First-principles data

Calculations on neutral antisite Ni on the Ir sublattice in NiIrScY (F-43m, #216) (32-atom supercell) with r2SCAN yield a mean outward shift of the defect site's first shell of neighbours of -0.010 Å and a largest shift of a host atom of 0.043 Å.
With r2SCAN+D3(BJ), we obtain for a neutral Te-site vacancy (site 3 of 9) in In3BiSb2Te9 (P1, #1) (30-atom supercell) a mean outward shift of the defect site's first shell of neighbours of 0.146 Å and a largest shift of a host atom of 0.289 Å.
Calculations on neutral antisite Zn on the Te sublattice (next to 3 Mg and 1 Zn) in Zn2MgSeTe2 (P3m1, #156) (24-atom supercell) with r2SCAN yield a mean outward shift of the defect site's first shell of neighbours of -0.036 Å and a largest shift of a host atom of 0.178 Å.
With r2SCAN, we obtain for a neutral Sr-site vacancy in Ga3Pd2Sr (P6/mmm, #191) (36-atom supercell) a mean outward shift of the defect site's first shell of neighbours of -0.029 Å and a largest shift of a host atom of 0.136 Å.